HSE06 run on PdCu3 (space group R-3m) finished: density of states within about 0.4 eV of the Fermi level = 0.245 states/eV per atom
EAM (force field) run on W₂ZrTa₃ (space group P4/mmm), +1% uniaxial strain along [001] finished: energy relative to the unstrained cell = 0.658 meV/atom, uniaxial stress, positive in tension = 1.190 GPa
r²SCAN+SOC run on SnGaInLa (space group Pmmm) (remark: doubtful) finished: mean Fermi velocity = 5.961 10⁵ m/s
PET-MAD-S 1.6 (machine-learned potential) run on LuFrSe₂ (space group R-3m), -0.8% biaxial strain in the (10-10) plane finished: volume = 32 Å³ per atom